First-principles data

compound & symmetry & theory & shear modulus G [GPa] & tensile modulus [GPa] \\
\hline
Zn$_{2}$In$_{2}$S$_{5}$ & P6$_{3}$mc, #186 & r²SCAN+rVV10 & 24 & 64 \\
antiperovskite Y3TlC & Pm-3m & DFT (r2SCAN) & 71 & 165 \\
Sc$_{6}$Ru$_{5}$Ag & P$\bar{3}$m1, #164 & DFT (r2SCAN) & 57 & 151 \\
AlCrW2O8 & P2/c & r²SCAN+U & 107 & 279 \\
BiTa$_{3}$O$_{9}$ & P2$_{1}$/m, #11 & r²SCAN+rVV10 & 85 & 211 \\
YZr$_{3}$Al$_{8}$ & P3m1, #156 & DFT (r2SCAN) & 91 & 214 \\
La$_{3}$N$_{2}$Se & P$\bar{3}$m1, #164 & DFT (r2SCAN) & 54 & 139 \\
KSmO2 & R-3m & DFT (r2SCAN) & 49 & 123 \\
ScCuGe & P$\bar{6}$2m, #189 & DFT (r2SCAN) & 76 & 186 \\
NiPt3O6 & Cmmm & r²SCAN+U & 75 & 202 \\
ε-Fe$_{5}$Al$_{8}$ & - & DFT (r2SCAN) & 55 & 144 \\
TiGeO$_{3}$ & R$\bar{3}$, #148 & DFT (r2SCAN) & 24 & 60 \\
Y3GaO6 & Cmc21 & r²SCAN+rVV10 & 69 & 181 \\
CaMgF$_{4}$ & P2$_{1}$/c, #14 & DFT (r2SCAN) & 21 & 58 \\
FeGaAl & I4mm, #107 & DFT (r2SCAN) & 98 & 231 \\
Sc$_{2}$SnO$_{2}$ & I4/mmm, #139 & r²SCAN+rVV10 & 36 & 94 \\
LaMgAl$_{3}$ & I4mm, #107 & DFT (r2SCAN) & 28 & 73 \\
BaPd2Al5 & P4mm & DFT (r2SCAN) & 36 & 93 \\
Dy$_{2}$Ni$_{2}$In & P4/mbm, #127 & r²SCAN+rVV10 & 42 & 109 \\
Ca$_{3}$PbSe$_{4}$ & Pm$\bar{3}$m, #221 & r²SCAN+rVV10 & 34 & 83 \\
HfZnAl & Imma & DFT (r2SCAN) & 93 & 224 \\
Sr$_{4}$Se$_{3}$S & Pm$\bar{3}$m, #221 & r²SCAN+rVV10 & 32 & 79 \\
Sr$_{2}$Bi$_{2}$S$_{5}$ & P$\bar{3}$m1, #164 & r²SCAN+rVV10 & 25 & 61 \\
SrCaYRuO6 & Pc & DFT (r2SCAN) & 73 & 188 \\
CuFeAu$_{2}$O$_{4}$ & P2/m, #10 & r²SCAN+U & 33 & 93 \\
CuGa$_{2}$Te$_{4}$ & I$\bar{4}$2m, #121 & r²SCAN+rVV10 & 17 & 45 \\
BaCaSn & Pnma, #62 & DFT (r2SCAN) & 20 & 48 \\
CuGaSnS4 & I-4 & r²SCAN+rVV10 & 27 & 68 \\
ErCo2Si2 & I4/mmm & DFT (r2SCAN) & 111 & 271 \\
Ba$_{4}$Mg & I4/mmm, #139 & r²SCAN+rVV10 & 7 & 17 \\
Ag$_{2}$NiO$_{2}$ & C2/m, #12 & DFT (r2SCAN) & 39 & 107 \\
Ce$_{2}$FeO$_{5}$ & Pnma, #62 & DFT (r2SCAN) & 55 & 147 \\